formula	symmetry	system	method	calculated minimum direct band gap [eV]
LiCNS(010)	Pnma	thickness t = 3.6 Å	N12-SX	5.853
laurionite-type HPbOI(010)	-	thickness t = 4.2 Å	sX-LDA	3.058
SrS₂(010)	C2/c	thickness t = 6.7 Å	hybrid DFT (HSE06)	2.308
ordered PtS₁.₅Se₀.₅	C2/m	two-dimensional (2D) nanosheet, number of layers: 2	GLLB-SC	2.082
ordered LaAs₀.₅Sb₀.₅(11-20)	P6₃/mmc	thickness t = 4.4 Å	hybrid DFT (HSE06)	1.179
BeCdHgS₃(11-20)	P3m1	thickness t = 3.9 Å	DFT (PBEsol)	2.273
K2NaNbO4	I-4	(100) surface, 14.3 Å film	hybrid DFT (HSE06)	4.666
FrAuI₂Cl(100)	I4/mmm	thickness t = 16.2 Å	hybrid DFT (HSE06)	1.708